DFT results

r2SCAN+D3(BJ) gives hexagonal Xe (P63/mmc, no. 194) (pressurized to 4 GPa) an enthalpy relative to the fcc phase of -0.15 meV/atom.

MS0 predicts that Kr (P63/mmc) (at 8 GPa) (remark: doubtful: it includes the strain energy of another functional's geometry) has an enthalpy relative to the fcc phase of -0.12 meV/atom.